Simulation summary

Compound  Space group  Theory  min. optical phonon freq. at Γ (imag. as negative) [1/cm]
Y2Rh2Au intermetallic  No. 127  DFT (PBEsol)  48.15
Ta3WRu2 intermetallic  No. 123  PET-MAD-S 1.6 (machine-learned potential)  75.01
CdInSbSe  R3m  DFT (PBEsol)  31.93
Zn5S2Te3  I-4m2  Stillinger-Weber (force field)  41.72
ruthenium tungsten oxide (RuWO5)  No. 51  CHGNet 0.3.0 (machine-learned potential)  16.53
TiIrO4  I41md  DFT (PBEsol)  118.6
yttrium nickel antimonide (YNi4Sb2)  No. 136  DFT (PBEsol)  63.76
Ir2Co2NiAl5  P2/m  DFT (PBEsol)  112.1